Q: What does r²SCAN+rVV10 give for Cu2GeTe2S (space group Cc)?
A: The shear modulus μ is 26 GPa and the Young's modulus of elasticity is 68 GPa.

Q: What does PBEsol give for the (010) surface of HfTi3N2 (space group Amm2)?
A: The E_surf is 2.42 J/m2.

Q: What does r2SCAN give for a (211)-oriented surface of pyrochlore Cd2Sb2O7?
A: The E_surf is 1.82 J/m2.

Q: What does r²SCAN+rVV10 give for costibite CoSbS (space group Pmn2_1)?
A: The surface energy for the energetically favored orientation and termination is 0.86 J/m2.

Q: What does r2SCAN give for a (10-14)-oriented surface of RbYSe2 (space group R-3m) (slab: large)?
A: The energy of oxygen adsorption with the regularized-restored SCAN (r²SCAN) functional is 1.358 eV, the OOH adsorption energy (r2SCAN) is 4.07 eV and the atomic oxygen adsorption energy minus OOH adsorption energy from the r²SCAN meta-GGA is -2.72 eV.

Task: estimate the r2SCAN result for Rb8Li8Mg7CoO16 (space group Cm).
Answer: formation energy from the elements -2.02 eV per atom

Task: estimate the r²SCAN+rVV10 result for HfRh4In3 (space group I4/mmm).
Answer: shear modulus μ 77 GPa and Young's modulus of elasticity 202 GPa

Task: estimate the r²SCAN+rVV10 result for a (0001)-oriented surface of PrIrCl (space group R-3m).
Answer: E_surf 0.13 J/m2

Task: estimate the r2SCAN result for YHf4N (space group C2/c).
Answer: average volume per atom 20.4 Å³ per atom

Q: What does r2SCAN give for Mg5Hf3 (space group P4/mmm)?
A: The net magnetic moment μ is 0.00 μB/atom.

Task: estimate the r²SCAN+U result for Sr2MoO5 (space group P1).
Answer: computed bandgap 2.23 eV

Task: estimate the r2SCAN result for Sr2GaTaO6 (space group I4/m).
Answer: self-trapped hole level depth 1.48 eV, self-trapping energy for holes 0.38 eV and depth of the self-trapped hole level on O 1.48 eV

Task: estimate the r²SCAN+rVV10 result for a (111)-oriented surface of YB4 (space group P4/mbm).
Answer: work function φ 3.21 eV
In the lab, YB4 (phase not stated) shows a work function of 3.45 eV (1890 K, effective work function, approximate, thermionic emission).

Task: estimate the r²SCAN+rVV10 result for PtSbI (space group Pmmn).
Answer: bulk modulus B 31 GPa

Task: estimate the r²SCAN+rVV10 result for ordered GaSb0.5P0.5 (space group I-42d).
Answer: net magnetic moment μ 0.00 μB/atom

Q: What does r²SCAN+rVV10 give for a (1-10)-oriented surface of In7VSe20 (space group P1)?
A: The E_surf is 0.15 J/m2.